DFT results

- SrCaRuH₆ [#216]: PBEsol bulk elastic modulus 56 GPa
- Pt4GaSn [P4/mmm]: HSE06 formation energy per atom -0.6 eV per atom